When the Sc–Sc complex (ScAl–ScAl) in wurtzite aluminum nitride (P63mc) (in its lowest form at each charge) is calculated with hybrid DFT (HSE06) (remark: not checked against measurements), the Ω_rel for q = -1 with EF at the valence-band maximum is 16.5 Å3, the relaxation volume for q = -1, EF at the CBM is 9.5 Å3, the ∂E^f/∂ε_biax, (001) plane, tensile ε > 0, q = -1, EF = VBM is -456 meV/%, the lowest slope of formation energy vs. tensile strain among defect orientations, uniaxial stress along [100], charge -1, Fermi level at the valence band maximum is -170 meV/% and the maximum strain derivative of the defect formation energy over orientations, uniaxial tension along [100], charge state -1, Fermi level at the VBM is -145 meV/%. When interstitial S diffusion in ZrSi2 (zirconium disilicide) (Cmcm) (at rest S takes a site of Si and pushes that atom out, at the highest saddle for diffusion in three dimensions, S next to 2 Si and 4 Zr, host Si displaced off the lattice sites) is calculated with DFT (r2SCAN) (remark: rough, from a coarse k-mesh), the defect relaxation volume is 25.3 Å3. When a Co-on-Y substitution (CoY) in cubic yttrium oxide (Ia-3) (in its lowest form at each charge) is calculated with DD-r2SCAN (remark: not checked against measurements), the Ω_rel for q = -2 with EF at the valence-band maximum is 3.7 Å3 and the relaxation volume for q = -2, EF at the CBM is -5.7 Å3. We ran DFT (r2SCAN) on the Be interstitial (Be(i)) in rhombohedral perovskite lanthanum aluminate (in the lowest form on its migration path) (remark: rough, as the host's stress is far from linear; a rival form or path lies close; not checked against measurements) and found that its Ω_rel for q = +2 with EF at the valence-band maximum is 11.5 Å3 and its relaxation volume for q = +2, EF at the CBM is 9.6 Å3. We ran hybrid DFT (HSE06) on C on O's site next to a vacancy of O in wurtzite BeO (P63mc) (in the lowest form on its migration path) (remark: a rival form or path lies close; not checked against measurements) and found that its Ω_rel for q = -2 with EF at the valence-band maximum is 7.7 Å3 and its relaxation volume for q = -2, EF at the CBM is -8.3 Å3. When Si on C's site next to vanadium (V, which isn't a vacancy) on Si's site in 4H-SiC (P63mc) (in its lowest form at each charge) is calculated with hybrid DFT (HSE06) (remark: not checked against measurements), the Ω_rel for q = +1 with EF at the valence-band maximum is 14.7 Å3, the relaxation volume for q = +1, EF at the CBM is 15.1 Å3, the ∂E^f/∂ε_biax, (001) plane, tensile ε > 0, q = +1, EF = VBM is -555 meV/% and the formation energy change per unit tensile strain under [100] uniaxial stress, q = +1, EF at the valence band maximum is -220 meV/%. When B on C's site next to Sn on C's site in C (Fd-3m) (in its lowest form at each charge) is calculated with hybrid DFT (HSE06), the Ω_rel at q = 0 is 17.3 Å3, the dE_f/dε for biaxial strain in the (001) plane, tension positive, q = 0 is -893 meV/%, the strain sensitivity of the defect formation energy under [110] uniaxial tensile stress, signed minimum over orientations (q = 0) is -487 meV/% and the strain sensitivity of the defect formation energy under [110] uniaxial tensile stress, signed maximum over orientations (q = 0) is -397 meV/%. We ran DD-r2SCAN on the Ti–vacancy complex (TiHf–VHf) in zircon-type hafnium silicate (in its lowest form at each charge) (remark: not checked against measurements) and found that its Ω_rel for q = -2 with EF at the valence-band maximum is -0.2 Å3, its relaxation volume for q = -2, EF at the CBM is -7.9 Å3, its ∂E^f/∂ε_biax, (001) plane, tensile ε > 0, q = -2, EF = VBM is 49 meV/%, its lowest slope of formation energy vs. tensile strain among defect orientations, uniaxial stress along [100], charge -2, Fermi level at the valence band maximum is -45 meV/% and its maximum strain derivative of the defect formation energy over orientations, uniaxial tension along [100], charge state -2, Fermi level at the VBM is 92 meV/%.